First-principles data

| Crystal | Space group | Case | Method | Mean outward NN displacement Δr around the defect [angstrom] | Maximum change in position of a host atom [angstrom] |
|---|---|---|---|---|---|
| ordered W₀.₅Mo₀.₅Ge₀.₅Si₁.₅ | P4mm, #99 | neutral Si_{W}, calculated in a cell of 24 atoms | LDA | 0.024 | 0.053 |
| GaIn₂ScO₆ | R3, #146 | neutral V_{In} (site 1 of 2), calculated in a cell of 40 atoms | PBEsol | 0.186 | 0.376 |